Calculated properties

PBEsol run on Fe-Pt-Al compound Fe3Pt12Al (P4/mmm), (001) biaxial strain, ε = +2.25% finished: electronic density of states near the Fermi level (within about 0.4 eV) = 0.858 states/eV per atom, electron spin polarization in an energy window around E_F = -5.48 %, largest atomic spin magnetic moment = 3.349 μ_B, ΔE vs. the undeformed cell = 12.62 meV/atom, mean in-plane normal stress in the tension-positive convention = 5.736 GPa
PBEsol run on zirconium aluminum nitride (Zr7AlN2) (Fm-3m) finished: incompressibility = 149 GPa